DFT results

According to r²SCAN, boron in an interstitial position in 4H-SiC (4H polytype, charge +1, C3v symmetry, local vibrational mode: the 2nd highest of 2, mostly of atoms other than the defect's B, in a phonon gap) (remark: its lab check passed, but had no case like this) has a harmonic wavenumber of 661 cm-1.
According to rev-vdW-DF2, the band of the rock of CH2 bonded to two C (mixed with the rock of CH3 bonded to C; one mode per cell) at the reacting site after the step O-H* + Ru(EtCp)(dmpd) → O-Ru(EtCp)* + Hdmpd (dmpd = 2,4-dimethylpentadienyl) on α-cristobalite SiO2(101) with 4.9 single silanols per nm² (1.6 nm² cell) (remark: such values missed their lab check in r2SCAN+rVV10; the product may have lower forms) has a harmonic wavenumber of 768 cm-1.
At the PBEsol at r2SCAN's lattice level, the vacancy–nitrogen complex (Va_In–N_O) in monoclinic InGaZnO4 (space group P2/m) (Ga and Zn ordered in rows, charge +2, C1 symmetry, local vibrational mode: the 3rd highest of 3) (remark: its lab check passed, but had no case like this) shows a harmonic wavenumber of 839 cm-1.
According to r2SCAN+rVV10, a gain peak (mostly the N-C stretch of CH2 bonded to C and N) in the infrared difference spectrum (after less before, reacting groups only, field normal to the surface, 20 cm-1 line width) of the step Si-H* + Hf(NEtMe)4 → Si-Hf(NEtMe)3* + HNEtMe on H–Si(111) (one Si–H bond per surface Si) (1.2 nm² surface cell) (remark: the product may have lower forms) has a harmonic wavenumber of 1172 cm-1.
According to r²SCAN, the nitrogen–nitrogen complex (N_O–N_O) in sapphire (Al2O3) (charge 0, C1 symmetry, local vibrational mode: the only one, shared by the defect's N and N) (remark: its lab check passed, but had no case like this; may lie within the host's longitudinal optical band) has a harmonic wavenumber of 905 cm-1 and a harmonic wavenumber (¹⁵N in place of ¹⁴N at both of the defect's N) of 888 cm-1.
At the PBEsol at r2SCAN's lattice level, carbon incorporated on the oxygen sublattice in monoclinic ZrO2 (charge -2, at a 4-fold site of O, C1 symmetry, local vibrational mode: the only one) (remark: its lab check passed, but had no case like this; may lie within the host's longitudinal optical band) shows a harmonic wavenumber of 801 cm-1.
At the r2SCAN+rVV10 level, a gain peak (mostly the antisymmetric C-H stretch of CH3 bonded to O; the higher in wavenumber of 2 such) in the infrared difference spectrum (after less before, reacting groups only, field normal to the surface, 20 cm-1 line width) of the step N-H* + Hf(MeCp)2Me(OMe) → N-Hf(MeCp)2(OMe)* + CH4 on β-Si3N4(0001) covered with NH2 (6.0 nm⁻²) and NH (6.0 nm⁻²) (1.5 nm² surface cell) (remark: such values missed their lab check in r2SCAN+rVV10; the product may have lower forms) shows a harmonic wavenumber of 3033 cm-1.
At the rev-vdW-DF2 level, the band of the bend of OH bonded to two Hf (the lower in wavenumber of 2 such; one mode per cell) at the reacting site after the step O-H* + O-HfCl3* → (O)2HfCl2* + HCl (earlier: HfCl4 binds at O-H and loses Cl as HCl) on OH-covered monoclinic HfO2(-111) (2.3 terminal OH nm⁻², 2.3 bridging OH nm⁻²) (1.3 nm² surface cell) (remark: such values missed their lab check in r2SCAN+rVV10; the product may have lower forms) shows a harmonic wavenumber of 914 cm-1.